First-principles data

At the TASK level, tetragonal MgLi₄P₂ in P4₂/mnm shows a mean electron mass of 0.40 m_e.